Computed values

At the DFT-LDA level, Br substituting for Se (site 4 of 4) in TaMo3Se8 in P-6m2 (1 in 24) (remark: doubtful: it includes the strain energy of another functional's geometry) shows a substitution energy of 0.74 eV.

At the HSEsol+SOC level, the (110) surface of IrRh3 in Pmmm (4.4 Å film) shows a theoretical bandgap energy of 0.00 eV.